We ran r2SCAN on a Zn atom (bonded to 4 O; 3.60 Å from the defect) at an O vacancy holding one H (charge -1; as H on metal; the missing O was bonded to 1 In, 1 Ga and 1 Zn; nearest metals Ga at 1.8 Å, Zn at 2.1 Å, In at 2.6 Å, Zn at 2.7 Å and Zn at 3.3 Å) in amorphous InGaZnO4 (remark: not checked against measurements; a learned potential made the glass; it may ionize in a larger cell; metals trap two of the electrons, and in HSE06 such forms are almost never as stable as charge +1; includes a lasting rearrangement of the glass; without the cell's charged background, about 0.2 eV higher per unit of positive charge; with the core hole its sign may differ) and found that its initial-state Zn 1s core-level binding energy shift relative to the Zn average in the defect-free film is 0.37 eV and its initial-state zinc 1s core-electron binding energy minus that of the same atom without the defect is 0.16 eV.

When (2,4-dimethylpentadienyl)(ethylcyclopentadienyl)ruthenium adsorbed on a full inhibitor layer of butanal (bound by butanal → C4H7O* + ½ H2; 3.8 per nm²), less one molecule per cell, on clean (0001) facet of Ru (supercell area of 1.57 nm²) is calculated with r2SCAN+rVV10, the shortest distance from the molecule's C to an inhibitor's H is 2.55 Å, the z-position of the precursor Ru relative to the top heavy atom of the undisturbed layer is 1.5 Å and the Bader charge of the adsorbate is 0.03 e.

When the reaction N(CH3)2* + HI* → HN(CH3)2* + I* on Mo(110) is calculated with r2SCAN+rVV10//rev-vdW-DF2 (remark: the same calculation in rev-vdW-DF2 missed its lab check; probably too high; no saddle, as the path falls straight to the products), the Ea along the proposed path (from separately adsorbed reactants) is 0.59 eV.

When tetrakis(ethylmethylamido)hafnium adsorbed on a full inhibitor layer of bis(dimethylamino)dimethylsilane (bound by SiMe2(NMe2)2 + H* → SiC4H12N* + C2H7N; 1.7 per nm²), less one molecule per cell, on amorphous HfO2 with 6.7 OH per nm² (1.19 nm² cell) is calculated with transition-state theory on HSE06-D3(BJ)//r2SCAN+rVV10 (remark: not checked against measurements; crowded by its periodic images; one patch of a glass that a learned potential made; with estimated vibrations), the Arrhenius activation energy for molecular desorption (250 °C) is 1.63 eV, the common logarithm of k_des in s⁻¹ for the molecularly adsorbed species leaving intact at 150 °C is 1.0, the common logarithm of k_des in s⁻¹ for the molecularly adsorbed species leaving intact at 250 °C is 4.7 and the common logarithm of k_des in s⁻¹ for the molecularly adsorbed species leaving intact at 350 °C is 7.2.

We ran r2SCAN+rVV10 on one W atom on free-standing graphene with a single C vacancy, at 2% biaxial tension (remark: this method missed its lab check) and found that its Eb at the lowest-energy site, relative to the free atom (positive = bound) is 8.92 eV, its energy of the transition state for crossing the sheet, with the free atom as zero is -5.32 eV, its formation energy at the most stable site, referenced to bulk W is -0.57 eV, its ΔETS for passing through the sheet (ref. bulk W) is 3.04 eV, its energy at the global minimum site vs. adatom on the pristine sheet is -8.21 eV and its relative energy of the pass-through transition state (zero: adatom on pristine sheet) is -4.60 eV.

We ran r2SCAN+rVV10 on a C atom (in C2H4; bonded to 2 H and C, and to O of the surface) of reacted C2H4 (inserted into a surface Si-O bond) on amorphous SiO2 with 4.1 OH per nm² (coverage 0.69 per nm²) (remark: one small patch, and a learned potential made the glass; the surface is metastable, as it has a lower form; other products may be lower) and found that its d_min(C–H) is 1.09 Å, its longest C-H bond distance is 1.10 Å, its d_C-C is 1.52 Å, its d(C–O_surf) is 1.44 Å and its height above the topmost non-hydrogen atom of the adsorbate-free surface is -1.0 Å.

We ran HSE06 on a vacancy of O in HfZrO4 [Pc] (on the O site with 2 Hf + 2 Zr neighbours at a mean 2.19 Å, net spin 0 μB at charge 0 and 1 μB at charge -1, in a metastable form at charge 0) (remark: the host also self-traps holes; such values missed their lab check) and found that its PL FWHM (0 K, hole capture, initial charge -1) is 0.49 eV.

We ran transition-state theory on ωB97M-V//r2SCAN+rVV10 on the reaction N2(g) → N2* (addition to dangling bonds; one N atom bonds to each site) at two neighbouring top atoms (bare C and bare C) on otherwise H-covered 4H-SiC(000-1) (0.98 nm² cell) (remark: r2SCAN+rVV10 missed its lab check on barriers; a spin crossing wasn't calculated; its electronic state is in doubt) and found that its log10 r (r in s⁻¹ per free site), from the gas phase at 1 Torr and 1100 °C is 0.5, its log10 r (r in s⁻¹ per free site), from the gas phase at 1 Torr and 1350 °C is 1.0 and its log10 r (r in s⁻¹ per free site), from the gas phase at 1 Torr and 1600 °C is 1.4.

We ran PBEsol on diffusion of interstitial Si in sapphire (alumina) (path: the lowest for long-range travel, charge +4) (remark: depends on the cell's size; a rival form or path lies close; not checked against measurements) and found that its lowest principal component of the activation elastic dipole tensor, transition state minus the orientation average of the ground state (positive if the crystal expands) is 0.9 eV, its intermediate principal value of the saddle-point elastic dipole tensor relative to the orientation-averaged ground state (positive = expansive) is 8.6 eV and its maximum eigenvalue of the elastic dipole difference P_saddle − ⟨Pgs⟩, with ⟨ ⟩ the average over orientations (positive = expansive) is 16.2 eV.

When a nearest-neighbor Ga_Si–Sn_Si pair in silicon-I (charge 0, spin 1/2, about C3v symmetry, nucleus: Si with 4 Si at 2.35 to 2.36 Å, 3.87 Å from the atom with the most spin, mean of 3 alike) is calculated with PBEsol on HSE06 geometries (remark: probably depends on the cell's size; the isotropic part lacks core polarization), the ²⁹Si isotropic hf coupling (Axx + Ayy + Azz)/3 is -4.59 MHz and the A_dip(²⁹Si) (A∥ = A_iso + 2A_dip) is -3.18 MHz.

We ran r2SCAN+rVV10 on ZrO2:Sr (Pca2₁, 6.25% cation-site substitution, 3.12% of O sites vacant for charge balance) (Zr30Sr2O62 SQS (one configuration), (111) film, in-plane strain 0% biaxial, single domain, long axis labelled 1, polarization axis labelled 3 with its sense taken from the fluorite parent) (remark: not checked against measurements) and found that its elastic constant C44 is 82 GPa, its elastic constant C55 is 73 GPa and its elastic constant C66 is 99 GPa.

We ran r2SCAN on a regular Si-Si bond near the SiO2/Si0.75Ge0.25(001) interface with Si0.75Ge0.25 strained to Si (d_int = 1.6 Å in Si0.75Ge0.25 (interface #1), 1NN shell: 1 O, 3 Si) (remark: one site in one model; shallow levels aren't counted) and found that its lowest-energy charge state over the entire Si0.75Ge0.25 bandgap is 0.00 e.

When Pt_Si in β-silicon nitride (charge -1, spin 1/2, about C1 symmetry, nucleus: Pt with 4 N at 1.97 to 2.12 Å, part of the defect and with the most spin) is calculated with PBEsol on HSE06 geometries, the net spin within the atom's Voronoi cell is 0.482 electrons.

We ran optB88-vdW//rev-vdW-DF2 on the formation of TiCl3* and CH4* from Ti(CH3)Cl3* and H* on the Si-terminated (021) surface of C49-TiSi2 (lattice constants a < c < b) (remark: this method puts whole depositions too far uphill; the surface itself rearranges) and found that its ΔE of reaction with adsorbates at infinite separation is -1.42 eV.

We ran HSE06 on r2SCAN geometries on an O atom (bonded to 3 In and 1 Zn; 2.61 Å from the defect) at an O vacancy holding two H (charge 0; as two H on metals; the missing O was bonded to 3 In and 1 Zn; nearest metals Zn at 1.9 Å, In at 2.1 Å, In at 2.2 Å, In at 2.7 Å and Zn at 3.2 Å) in amorphous In-Zn oxide (In:Zn = 1:1) (remark: such values missed their lab check; a learned potential made the glass) and found that its C_Q(¹⁷O) is 2.82 MHz.

When the gas-phase reaction PI → P + I is calculated with a collision-limit estimate on PBE0-D3(BJ) (remark: not checked against measurements), the log10 of the upper limit to the high-pressure-limit rate constant (s⁻¹) at 200 °C is -10.4, the log10 of the upper limit to the high-pressure-limit rate constant (s⁻¹) at 300 °C is -6.1 and the log10 of the upper limit to the high-pressure-limit rate constant (s⁻¹) at 400 °C is -3.0.

We ran r2SCAN+rVV10 on a single Cu adatom at an A step (with a square microfacet) of Pt(111) (remark: this method missed its lab check on barriers; the slab's magnetism may be an artefact) and found that its upper-terrace surface diffusion activation energy, hop mechanism is 0.200 eV, its edge-diffusion activation barrier at the lower step edge (hop mechanism) is 0.618 eV, its step-edge crossing barrier for a downward hop, referenced to the adatom at the upper edge is 0.334 eV, its Ehrlich-Schwoebel (ES) barrier, hopping mechanism, as descent saddle minus terrace saddle is 0.081 eV, its energy barrier for an adatom at the upper step edge to descend by exchange with a step-edge atom is 0.608 eV and its Ehrlich–Schwöbel barrier via atomic exchange (saddle-point energy at the step minus that on the terrace) is 0.355 eV.

We ran scalar-relativistic CCSD(T) on an isolated pair of neutral Ni and Kr atoms (lowest electronic state found, relative to the separate atoms) (remark: not checked against measurements; less sure, as one determinant describes the pair poorly) and found that its interaction energy ΔE_int at 2 Å is 1.231 eV, its interaction energy ΔE_int at 2.6 Å is 0.234 eV and its interaction energy ΔE_int at 2.8 Å is 0.238 eV.

We ran LAK on Sr3In4Pb [#63] (relaxed using the r2SCAN functional, a the shortest axis and c the longest) and found that its ballistic conductance per unit area across the (111) plane is 0.122 ×10¹⁵ S/m².

We ran ωB97X-D3(BJ) on gaseous InMe(NiPr2) (name: (diisopropylamido)(methyl)indium) and found that its zero point energy (ZPE) is 6.271 eV.

When HCOOH adsorbed on bare rutile-phase SnO2(110) (intact molecule, surface coverage 0.78 nm^-2) is calculated with RPBE-D3//r2SCAN+rVV10 (remark: depends on the slab's thickness; at best metastable, as a reacted form is lower in r2SCAN+rVV10), the adsorption energy (negative if bound) is -0.99 eV.

We ran HSE06 on AlB2-type scandium diboride (remark: not checked against measurements) and found that its product of bulk resistivity and electron mean free path for current along a, with constant mean free path is 11.0 ×10⁻¹⁶ Ω m², its resistivity–mean free path product for transport along c, constant-λ approximation is 12.6 ×10⁻¹⁶ Ω m² and its (ρ₀λ)_avg, average over transport directions, constant mean free path is 11.5 ×10⁻¹⁶ Ω m².

When thermal ALD of rhodium on Rh(211) from (1,5-cyclooctadiene)(cyclopentadienyl)rhodium and HCOOH (doses: 10 Pa for 2 s then 100 Pa for 10 s, with 5 s purges, cod: 1,5-cyclooctadiene) is calculated with a mean-field microkinetic model on r2SCAN+rVV10//rev-vdW-DF2 (worse than guessing on published processes) (remark: this model missed its lab check; every site acts as a step edge in the model; the precursor already loosens a ligand as it lands; the model has no sink for the precursor's carbon, so any that stays limits growth; the slab's lower magnetic state isn't used; self-limited growth), the net growth per cycle (GPC) of Rh at 400 °C is 1.3 atoms/nm².

We ran r2SCAN on an O atom (bonded to 1 In, 1 Ga and 1 Zn; 1.60 Å from the defect) at interstitial H (charge +1; as a hydroxyl; nearest metals Ga at 2.5 Å, In at 2.5 Å, In at 2.6 Å, Ga at 2.7 Å and In at 2.8 Å) in amorphous indium gallium zinc oxide with an atomic ratio of In:Ga:Zn = 4:2:3 (remark: such values missed their lab check; a learned potential made the glass) and found that its C_Q(¹⁷O) is -2.50 MHz and its ηQ is 0.53.

When an O atom (bonded to 2 Ga and 2 Zn; 3.95 Å from the defect) at interstitial H (charge -1; as a hydroxyl; nearest metals Ga at 2.5 Å, Zn at 2.6 Å, Zn at 2.6 Å, In at 2.6 Å and Zn at 2.7 Å) in amorphous indium gallium zinc oxide with an atomic ratio of In:Ga:Zn = 1:1:4 is calculated with LAK on r2SCAN geometries (remark: such values missed their lab check; a learned potential made the glass; it may ionize in a larger cell; metals trap two of the electrons, and in HSE06 such forms are almost never as stable as charge +1), the C_Q(¹⁷O) is 2.66 MHz.

We ran HSE06 on Ce-substituted wurtzite Zn0.67Mg0.33O (cation-site fraction 4.17%) with compensating cation vacancies (cation-site fraction 4.17%) (fully relaxed, single Zn28Mg16Ce2O48 SQS, single domain) (remark: not checked against measurements) and found that its elastic constant C11 is 177 GPa, its elastic constant C12 is 100 GPa, its elastic constant C13 is 87 GPa, its elastic constant C33 is 149 GPa and its elastic constant C44 is 46 GPa.

When an extra O atom in amorphous Ta75Si25 (in one cell, at the highest saddle of the easiest endless path, with nearby atoms Ta 1.95, Ta 2.00, Ta 2.07 Å away, without zero-point energy) is calculated with RPBE on rescaled r2SCAN geometries (remark: not checked against measurements; the glass itself settled at a site, which makes this unsure; for H in metallic glasses such barriers are mostly above the measured ones; a learned potential made the glass), the diffusion activation energy is 1.79 eV.

When a single gas-phase pair of neutral Mn and Re atoms (lowest potential curve found, separated-atom asymptote set to zero) is calculated with scalar-relativistic ωB97M-V (remark: not checked against measurements), the interaction energy ΔE_int at 0.3 Å is 10308.9 eV, the interaction energy ΔE_int at 0.35 Å is 6846.8 eV, the interaction energy ΔE_int at 0.4 Å is 4638.9 eV, the interaction energy ΔE_int at 0.45 Å is 3231.0 eV, the interaction energy ΔE_int at 0.5 Å is 2314.0 eV and the interaction energy ΔE_int at 0.6 Å is 1252.4 eV.

We ran r2SCAN on an O atom (bonded to 2 Ga and 1 Zn; 3.20 Å from the defect) at interstitial H (charge -1; as a hydroxyl; nearest metals Ga at 2.5 Å, Ga at 2.6 Å, Ga at 2.6 Å, Ga at 2.7 Å and Ga at 2.8 Å) in amorphous Ga-Zn oxide (Ga:Zn = 5:1) (remark: such values missed their lab check; a learned potential made the glass; metals trap two of the electrons, and in HSE06 such forms are almost never as stable as charge +1) and found that its C_Q(¹⁷O) is 5.13 MHz and its ηQ is 0.26.

We ran r2SCAN+rVV10 on a substrate-free ZrO2 film 6 cation layers thick, cut parallel to the (001) plane of the monoclinic P21/c crystal (27 Å² surface cell, 2 NH3 added to each of the top and bottom faces) (remark: not checked against measurements) and found that its mean bond length in cation plane 1 from each surface, averaged over both sides is 2.154 Å, its mean bond length in cation plane 2 from each surface, averaged over both sides is 2.142 Å and its mean bond length in cation plane 3 from each surface, averaged over both sides is 2.143 Å.

When the reaction Ir(cod)Cp(g) + 5/4 CH3CH(CH3)OH(g) → Ir(s) + 13/8 cod(g) + 5/4 CH3C(CH2)OH(g) (cod: 1,5-cyclooctadiene) is calculated with CCSD(T) with measured sublimation enthalpies, the reaction enthalpy ΔH at T = 298 K is 1.04 eV.

We ran transition-state theory with Eckart tunneling on PW6B95-D3(BJ)//ωB97X-D3(BJ) on the abstraction reaction MoO2Br2 + H → MoO2Br + HBr in the gas phase (remark: not checked against measurements; a far lower saddle may exist; another path may be far faster) and found that its log10 of the high-pressure-limit rate constant (cm³ molecule⁻¹ s⁻¹) at 100 °C is -13.8, its log10 of the high-pressure-limit rate constant (cm³ molecule⁻¹ s⁻¹) at 200 °C is -13.1, its log10 of the high-pressure-limit rate constant (cm³ molecule⁻¹ s⁻¹) at 300 °C is -12.7 and its log10 of the high-pressure-limit rate constant (cm³ molecule⁻¹ s⁻¹) at 400 °C is -12.3.